Computed values

GeTe (germanium telluride) in No. 160, polar rhombohedral structure, in biaxial tension in (10-10), equal strains in the plane, free along its normal | RPBE (remark: not checked against measurements; in r2SCAN an instability sets in before the peak) | theoretical biaxial strength at the first true-stress peak: 2.71 GPa | biaxial engineering strain at peak stress: 14 %